{"compound": "YAu2Ga2", "space_group": "I4/mmm", "system": "197Au Mössbauer spectroscopy", "method": "r²SCAN", "quadrupole splitting (Au) [mm/s]": -0.52, "field gradient Vzz (Au) [×10²¹ V/m²]": -4.91, "field gradient's asymmetry (Au)": 0.00}
{"compound": "Y2IrGa3", "space_group": "P63/mmc", "method": "r²SCAN", "field gradient Vzz (Ir) [×10²¹ V/m²]": 12.4, "field gradient's asymmetry (Ir)": 0.00, "quadrupole coupling size (Ir) [MHz]": 245, "highest NQR line (Ir) [MHz]": 123}
{"compound": "Sn3TeSeS", "space_group": "P21/m", "method": "HSE06 with spin–orbit coupling", "undoped Seebeck coefficient (best conducting, 900 K) [μV/K]": -7}
{"compound": "Sr2SnS3F2", "space_group": "Pnma", "system": "p-type transport", "method": "HSE06 with spin–orbit coupling", "Seebeck coefficient at 300 K (doping 1e+18 per cm³) [μV/K]": 600, "Seebeck coefficient at 300 K (doping 1e+19 per cm³) [μV/K]": 403, "Seebeck coefficient at 300 K (doping 1e+20 per cm³) [μV/K]": 218, "Seebeck coefficient at 300 K (doping 1e+21 per cm³) [μV/K]": 78}
{"compound": "Li4MnFeO6", "space_group": "C2", "method": "r²SCAN with spin–orbit coupling", "magnetic anisotropy constant [MJ/m³]": 0.017, "magnetic anisotropy energy [meV per magnetic atom]": 0.0053}
{"compound": "Pd3AuBi2Sb6", "space_group": "R-3", "system": "197Au Mössbauer spectrum", "method": "r²SCAN", "quadrupole splitting (Au) [mm/s]": -0.14}
{"compound": "Y3NiRh2", "space_group": "P-3m1", "method": "r²SCAN", "elastic constant (C14) [GPa]": 3.9}
{"compound": "HgSnPo", "space_group": "P4/nmm", "method": "r²SCAN+rVV10", "field gradient Vzz (Hg) [×10²¹ V/m²]": 7.27, "field gradient's asymmetry (Hg)": 0.00, "quadrupole coupling size (Hg) [MHz]": 68.0, "highest NQR line (Hg) [MHz]": 34.0}
{"compound": "OsOF5", "space_group": "Pna21", "system": "189Os Mössbauer spectrum", "method": "r²SCAN+rVV10", "quadrupole coupling (Os) [mm/s]": -4.55, "field gradient Vzz (Os) [×10²¹ V/m²]": -6.39, "field gradient's asymmetry (Os)": 0.03}
{"compound": "Ag3AsSe4", "space_group": "I-42m", "method": "HSE06 with spin–orbit coupling", "undoped Seebeck coefficient with scattering by density of states (300 K) [μV/K]": -928, "undoped Seebeck coefficient with scattering by density of states (600 K) [μV/K]": -444, "undoped Seebeck coefficient with scattering by density of states (900 K) [μV/K]": -281}
{"compound": "Ti3Cu4Si4", "space_group": "Immm", "method": "r²SCAN with spin–orbit coupling", "magnetic anisotropy constant [MJ/m³]": 0.0092, "magnetic anisotropy energy [meV per magnetic atom]": 0.0029}
{"compound": "YIr3Ge2", "space_group": "P6/mmm", "system": "193Ir Mössbauer spectrum", "method": "r²SCAN", "quadrupole splitting (Ir) [mm/s]": 1.93, "field gradient Vzz (Ir) [×10²¹ V/m²]": 11.7, "field gradient's asymmetry (Ir)": 0.65}
{"compound": "SiO2(001) [P43212] on AlGaN2(100) [wurtzite (11-20)]", "method": "r²SCAN+rVV10", "work of separation [J/m²]": 2.58, "interface dipole [eV]": 2.42}
{"compound": "Al(111)/HfSe2 monolayer junction", "method": "r²SCAN+rVV10", "change of vacuum level on adding the sheet [eV]": 0.738}
{"compound": "CsK2Ho(PO4)2", "space_group": "P-3m1", "system": "K-on-Ho antisite defect (K_Ho), in the growth environment that most promotes this defect", "method": "r²SCAN with HSE06 band edges", "remark": "further charges may be stable", "formation energy with Fermi level in mid gap [eV]": -0.95}
{"compound": "HgCdZnF6", "space_group": "P-31c", "method": "r²SCAN", "field gradient Vzz (Hg) [×10²¹ V/m²]": 12.7, "field gradient's asymmetry (Hg)": 0.00, "quadrupole coupling size (Hg) [MHz]": 119, "highest NQR line (Hg) [MHz]": 59.3}
{"compound": "NiIr2InB", "space_group": "P4/mmm", "method": "r²SCAN", "quadrupole coupling size (Ir) [MHz]": 403, "highest NQR line (Ir) [MHz]": 204}
{"compound": "Fe2Co4AlSi", "space_group": "R-3m", "method": "r²SCAN with spin–orbit coupling", "magnetic anisotropy constant [MJ/m³]": 0.018, "magnetic anisotropy energy [meV per magnetic atom]": 0.0017}
{"compound": "W3MnB4", "space_group": "Pmm2", "method": "r²SCAN with spin–orbit coupling", "magnetic anisotropy constant [MJ/m³]": 1.33, "magnetic anisotropy energy [meV per magnetic atom]": 0.66, "magnetic anisotropy field [T]": 8.6}
{"compound": "Sr3V2H2O5", "space_group": "Immm", "method": "r²SCAN with spin–orbit coupling", "magnetic anisotropy constant [MJ/m³]": 0.017, "magnetic anisotropy energy [meV per magnetic atom]": 0.0076}
{"compound": "RbMnH3", "space_group": "P63/mmc", "method": "r²SCAN", "remark": "With all its spins parallel, the crystal lies 34 meV per spin above this order in r2SCAN, which is far less than in the model. So its spins don't follow the model, and none of these values can be relied on", "Neel temperature [K]": 89}
{"compound": "indium titanate", "space_group": "Pnma", "system": "Al substituting for Ti (Al_Ti), in the growth environment that most promotes this defect", "method": "r²SCAN with HSE06 band edges", "remark": "further charges may be stable", "formation energy with Fermi level at valence band top (charge +2) [eV]": -0.13, "formation energy with Fermi level at valence band top (charge 0) [eV]": 1.77}
{"compound": "Mn2AuBr8", "space_group": "C2/m", "method": "r²SCAN", "Curie Weiss temperature [K]": 116}
{"compound": "monoclinic bismuth titanate", "system": "Ti-on-Bi antisite defect (Ti_Bi), 2a site at x = 0.45, y = 0.25, z = 0.74, growth conditions giving the lowest defect formation energy", "method": "r²SCAN with HSE06 band edges", "formation energy with Fermi level in mid gap [eV]": 0.92}